First-principles data

crystal & symmetry & system & functional & remark & result \\
\hline
Os & P63/mmc, #194 & mode I cleavage on (10-10), cleaved between atomic layers spaced 1.58 Å apart & r2SCAN+rVV10 on r2SCAN geometries & not checked against measurements; r2SCAN probably overstates the clean faces' magnetism & relaxed W_sep (1×1 cell, total for the two surfaces) 8.22 J/m²; rigid W_sep (both faces together, unrelaxed) 8.56 J/m²; critical stress σ_c for rigid cleavage, estimated at the r²SCAN peak-stress opening 58.0 GPa \\
ScN & Fm-3m, #225 & mode I cleavage on (110), cleavage across an interplanar gap of 1.59 Å, exposing Sc and N atoms on each side & r2SCAN meta-GGA & not checked against measurements & relaxed W_sep (1×1 cell, total for the two surfaces) 5.91 J/m²; rigid W_sep (both faces together, unrelaxed) 6.68 J/m²; peak tensile stress in unrelaxed cleavage 42.0 GPa; opening δ at σ_max 0.6 Å; unrelaxed cleavage energy per broken bond 1.49 eV \\
Cu & Fm-3m, #225 & brittle cleavage along a (100) sheet of P solutes occupying Cu lattice sites, Γ_P = 3.92 nm⁻² (1 per 4 primitive 2D cells), cell charge q = 0, cleaved between atomic planes spaced by 1.79 Å & r2SCAN meta-GGA & not checked against measurements & relaxed W_sep (total for the two surfaces) 2.94 J/m² \\